Calculated properties

formula  symmetry  system  method  result  experiment
tetragonal Nb₅Ge₃  -  under 10 GPa  BEEF-vdW  calculated band-gap energy 0.00 eV  Nb5Ge3 (I4/mcm) at ambient pressure: band gap = 0 eV (a metal, no gap)
In₅BAlP₇  R3m  -  PET-MAD-S 1.6 (machine-learned potential)  bulk modulus B0 73 GPa  -